r²SCAN gives MnTa2Se4 (C2/m) a mean phonon frequency (Mn) of 127 cm-1, a mean phonon frequency (Ta) of 135 cm-1 and a mean phonon frequency (Se) of 172 cm-1.
r²SCAN gives 10H-ZnS a mean phonon frequency (Zn) of 151 cm-1 and a mean phonon frequency (S) of 277 cm-1.
r²SCAN predicts that BiCu3S4 (Pmn21) has a mean phonon frequency (Bi) of 76 cm-1, a mean phonon frequency (Cu) of 132 cm-1 and a mean phonon frequency (S) of 233 cm-1.
r²SCAN predicts that InGaIrO6 (P-31c) has a mean phonon frequency (In) of 154 cm-1, a mean phonon frequency (Ga) of 223 cm-1, a mean phonon frequency (Ir) of 207 cm-1 and a mean phonon frequency (O) of 469 cm-1.
r2SCAN+U gives double perovskite La2FeCrO6 (P21/c) a mean phonon frequency (La) of 129 cm-1, a mean phonon frequency (Fe) of 255 cm-1, a mean phonon frequency (Cr) of 319 cm-1 and a mean phonon frequency (O) of 396 cm-1.
r²SCAN predicts that Sr4OF6 (P42/nmc) has a mean phonon frequency (Sr) of 148 cm-1, a mean phonon frequency (O) of 358 cm-1 and a mean phonon frequency (F) of 241 cm-1.
r²SCAN predicts that Cu5Si (Cmmm) has a mean phonon frequency (Cu) of 165 cm-1 and a mean phonon frequency (Si) of 249 cm-1.
r²SCAN gives Ba3Sc2O5Se (P4/mmm) a mean phonon frequency (Ba) of 100 cm-1, a mean phonon frequency (Sc) of 297 cm-1, a mean phonon frequency (O) of 353 cm-1 and a mean phonon frequency (Se) of 104 cm-1.
r²SCAN predicts that Er2Ru2O7 (Fd-3m) has a mean phonon frequency of 352 cm-1, a Debye temperature of the mean phonon frequency of 675 K, a widest phonon gap of 22 cm-1, a zero point energy of 65.4 meV/atom and an isochoric specific heat at 298 K of 0.325 J/(g K).
r²SCAN predicts that Ag6SiO4(SeO4) (I41/amd) has a mean phonon frequency (Ag) of 99 cm-1, a mean phonon frequency (Si) of 535 cm-1, a mean phonon frequency (Se) of 326 cm-1 and a mean phonon frequency (O) of 437 cm-1.
r²SCAN gives Ba2SnS3F2 (Pnma) a mean phonon frequency (Ba) of 97 cm-1, a mean phonon frequency (Sn) of 145 cm-1, a mean phonon frequency (S) of 219 cm-1 and a mean phonon frequency (F) of 217 cm-1.
r2SCAN+rVV10 predicts that Ni2P2Se3S3 (P1) has a mean phonon frequency (Ni) of 153 cm-1, a mean phonon frequency (P) of 395 cm-1, a mean phonon frequency (Se) of 150 cm-1 and a mean phonon frequency (S) of 253 cm-1.
r2SCAN+rVV10 predicts that SrI2 (Pnma) has a mean phonon frequency (Sr) of 99 cm-1 and a mean phonon frequency (I) of 71 cm-1.
r2SCAN+rVV10 predicts that CsMgCl3 (P63/mmc) has a mean phonon frequency (Cs) of 53 cm-1, a mean phonon frequency (Mg) of 253 cm-1 and a mean phonon frequency (Cl) of 161 cm-1.
r2SCAN+rVV10 predicts that Sb2Se2S (R-3m) has a mean phonon frequency of 119 cm-1, a Debye temperature of the mean phonon frequency of 228 K, a widest phonon gap of 17 cm-1, a zero point energy of 22.1 meV/atom and an isochoric specific heat at 298 K of 0.279 J/(g K).
r2SCAN+U predicts that Sr2NiSbO6 (I4/m) has a mean phonon frequency of 312 cm-1, a Debye temperature of the mean phonon frequency of 599 K, a widest phonon gap of 81 cm-1, a zero point energy of 58.1 meV/atom and an isochoric specific heat at 298 K of 0.447 J/(g K).